Simulation summary

crystal	space group	case	theory	remark	result
alacranite (As<sub>8</sub>S<sub>9</sub>)	-	substitutional germanium on the arsenic site (Ge<sub>As</sub>)	the study of a defect (r2SCAN+rVV10, along one configuration coordinate)	-	Huang-Rhys factor of the defect 17.8; room-temperature spectral width of the acceptor emission 0.38 eV
ZrSnO<sub>4</sub> (zirconium tin oxide)	Cmmm	(100) surface	r2SCAN meta-GGA	-	χ (semilocal DFT) 4.88 eV; semilocal ionization energy 7.72 eV
ScMg<sub>2</sub>Ag intermetallic	Fm-3m	-	r2SCAN meta-GGA	-	E<sub>form</sub> -0.07 eV/atom
Mg<sub>2</sub>VO<sub>3</sub> (magnesium vanadium oxide)	I4/mmm	ion: Na, by: interstitial, directions: 1	HSE06 (on a learned potential's structures, which DFT didn't relax again where its forces were small, with any size correction from that potential's own relaxations, and in HSE06's lattice)	here with no correction for the supercell's size	HSE06-calculated migration energy E<sub>m</sub> of Na_i along the easiest route 0.484 eV
Hg<sub>2</sub>Ag<sub>2</sub>Te<sub>3</sub>O<sub>12</sub>	P2<sub>1</sub>/c	-	the study of doping limits (r2SCAN, against HSE06's band edges)	-	depth of the n-type pinning level below the bottom of the conduction band -0.36 eV; p-type Fermi-level pinning energy above the valence-band maximum 1.09 eV
Cu<sub>2</sub>AgSbSe<sub>4</sub>(110) surface	I-4	-	r2SCAN+rVV10	-	surface formation energy 0.42 J m⁻²
YSc<sub>3</sub>O<sub>6</sub> (yttrium scandium oxide)	P2<sub>1</sub>/m	-	r2SCAN+rVV10	-	modulus of rigidity 94 GPa; E-modulus 242 GPa
Sr<sub>3</sub>Ga<sub>2</sub>O<sub>6</sub> (strontium gallium oxide)	I4/mmm	-	HSEsol	-	magnetic moment per atom 0.00 μB/atom